Computed values

With DFT-r2SCAN, we obtain for the (100) surface of CsCuBr3 [I4/mmm] (11.0 Å film) a valence band maximum below the vacuum level of 6.0 eV.
With HSE06+D3(BJ), we obtain for Hf$_2$Se$_6$Sn [C2/m] a calculated max. energy gap near E$_F$ of 0.799 eV and a calculated electronic gap between occupied and empty levels of 0.799 eV.
With PET-OMat-S (machine-learned potential), we obtain for C$_4$Ge$_5$Si [Cm] a mean atomic volume of 14 A^3/atom.
With DFT-r2SCAN, we obtain for a $\mathrm{Sn_{Bi}}$ center in AlBiCa$_2$O$_6$ [P2$_1$/c] (1/4 substitution) a total spin moment m$_s$ of the cell of 1 μ_B and a maximum local spin moment of 0.147 μ_B.
Calculations on titanium(IV) oxide [I4/m] with DFT-r2SCAN yield a unit cell dimension a of 8.698 Å and a unit-cell parameter c of 3.762 Å. As measured, it has a = 10.18, c = 2.97 Å (TiO2-H (hollandite)).
Calculations on a $\mathrm{V_{Ga}}^{0}$ center (site 3 of 5) in AlGa$_5$InSb$_7$ [Cm] (42-atom supercell, referenced to the pure elements) with MACE-MPA-0 (machine-learned potential) yield a formation enthalpy of 1.5 eV.
Calculations on Ga$_5$P$_4$Sb [Cm] with HSE12 yield a calculated minimum direct band gap of 1.819 eV.
Calculations on the (1 1 0) face of Al$_4$RhRu$_3$ [P4/mmm] (6.3 Å thick film) with SOGGA yield a calculated electronic band gap of 0.0 eV.
With DFT-PBEsol, we obtain for the (110) surface of Pb5S4Se [I4/m] (13.3 Å film) a valence band maximum below the vacuum level of 4.5 eV.
Calculations on Ag4Cu [R-3m] with DFT-PBEsol yield a DOS near E$_F$ (about ±0.2 eV) of 0.275 states/eV per atom.
Calculations on GeHgK$_2$Se$_4$ [I-42m] with HISS yield a calculated minimum direct band gap of 2.923 eV.
Calculations on the (0001) face of CoFe$_6$ [R-3m] (11.3 Å thick film) with DFT-HSE06 (remark: doubtful: it includes the strain energy of another functional's geometry) yield a surface energy of 2.5 J/m^2.